First-principles data

With r²SCAN, we obtain for a P–C defect pair (PSi–CSi) in 4H-CSi (both defects at cubic (k) sites of the Si sublattice, net magnetic moment 1 μB when the charge is 0 and 0 μB when it is -1) (remark: one charge is never the lowest (negative U); such values missed their lab check) a relaxation energy in charge state 0, from the equilibrium geometry of charge state -1 of 0.79 eV, a Huang–Rhys factor on the q = 0 potential energy surface, starting from the q = -1 structure of 12, an energy of the effective phonon mode at charge 0, 1D configuration coordinate for the 0/-1 transition of 60 meV, a relaxation energy in charge state -1, from the equilibrium geometry of charge state 0 of 0.45 eV, a Huang–Rhys factor on the q = -1 potential energy surface, starting from the q = 0 structure of 7.3 and an energy of the effective phonon mode at charge -1, 1D configuration coordinate for the 0/-1 transition of 56 meV.

With HISS, we obtain for a Pt–Al defect pair (PtSi–AlSi) in Si (total magnetic moment 1 μB for q = 0 and 0 μB for q = -1) (remark: the spin is unsure; such values missed their lab check) a relaxation energy in charge state 0, from the equilibrium geometry of charge state -1 of 0.18 eV, a Huang–Rhys factor on the q = 0 potential energy surface, starting from the q = -1 structure of 12, an energy of the effective phonon mode at charge 0, 1D configuration coordinate for the 0/-1 transition of 15 meV, a relaxation energy in charge state -1, from the equilibrium geometry of charge state 0 of 0.19 eV, a Huang–Rhys factor on the q = -1 potential energy surface, starting from the q = 0 structure of 12 and an energy of the effective phonon mode at charge -1, 1D configuration coordinate for the 0/-1 transition of 16 meV.

With HISS, we obtain for a vacancy–Al defect pair (VO–AlHf) in monoclinic HfO2 (4-coordinate O site, mean O–Hf bond length 2.20 Å, spin-only moments 0 μB (charge -1) and 1 μB (charge -2)) (remark: the pair isn't bound at some charges; from an extrapolated curve; such values missed their lab check) a relaxation energy in charge state -2, from the equilibrium geometry of charge state -1 of 0.77 eV and a Huang–Rhys factor on the q = -2 potential energy surface, starting from the q = -1 structure of 20.